First-principles data

Q: What does hybrid DFT (HSE06) give for a substitutional Sn impurity neighboring interstitial Ni in Si-I (spin-polarized, total moment 1 μB at charge state +1 and 0 μB at charge state 0) (remark: the pair isn't bound at some charges; such barriers missed their lab check, and real ones can be far lower)?
A: The Marcus activation energy for electron capture by the defect in charge state +1 is 2.05 eV and the Marcus-theory energy barrier to hole capture, initial charge 0 is 0.01 eV.